formula	symmetry	case	method	remark	result
indium gallium zinc oxide	R3m	substitutional Au on the Zn site, ordered approximant, net defect charge +1 e, 1×10²⁶ defects/m³, e-ph scattering omitted	PBEsol (partly with r2SCAN force constants) + T-matrix and Boltzmann transport	the same calculation in r2SCAN missed its lab check on dopants that give free carriers; the real, disordered material conducts heat much less well	mode-averaged phonon scattering rate at 1.5 THz due solely to defect-induced mass disorder 6.0 ns⁻¹
zinc oxide	-	substitutional Ag on the Zn site, defect charge -1, concentration 1e20 cm⁻³, carrier-phonon scattering not included	HSE06 (partly with r2SCAN force constants) + T-matrix and Boltzmann transport	the same calculation in r2SCAN missed its lab check on dopants that give free carriers; the longest shear waves are probably too slow	mode-averaged phonon scattering rate at 0.5 THz due solely to defect-induced mass disorder 0.0047 ns⁻¹; mode-averaged phonon scattering rate at 1 THz due solely to defect-induced mass disorder 0.078 ns⁻¹